DFT results

Q: What does DFT-r2SCAN give for Ce2CoRu3 in R-3m?
A: The enthalpy of formation is -0.26 eV per atom.

Q: What does DFT-r2SCAN give for FeLaN$_3$ in C2/m?
A: The enthalpy of formation is -0.61 eV per atom.